We ran hybrid DFT (HSE06) on interstitial H near the interface of SiO2 on Si(001) (model 2) (1.1 Å into the Si from interface 1, bonded to 2 Si at charge +1, bonded to 1 Si at charge -1) (remark: one site in one model; shallow levels aren't counted; includes a wider rearrangement of the stack; its depth differs with its charge) and found that its q(EF = E_VBM), Si is 1 e and its charge state of lowest formation energy at the Si conduction band minimum is -1 e.
We ran HISS on an O vacancy with added F near the interface of HfO2/SiO2 on Si(001) (model 2) (0.0 Å into the Si from interface 1, the upper (001) face of Si against SiO2) (remark: one site in one model; shallow levels aren't counted) and found that its q(EF = E_VBM), Si is 1 e and its charge state of lowest formation energy at the Si conduction band minimum is -1 e.